Relaxed structures from a DFT study of the gas-phase protolysis AlH(CH3)2 + PH3 → AlH(CH3)(PH2) + CH4

They can include metastable forms and fragments. Learned potentials proposed many of the starting structures.

A free molecule (1 Al, 1 C, 6 H and 1 P atoms, singlet), relaxed in ωB97X-D3(BJ):
9
pbc="F F F"
Al 0.395 0.482 0.415
C -0.827 -0.951 0.911
H -1.821 -0.541 1.163
H -0.965 -1.702 0.117
H -0.47 -1.473 1.816
H 0.79 1.616 1.455
P 1.409 0.509 -1.664
H 0.228 0.151 -2.366
H 1.261 1.909 -1.846
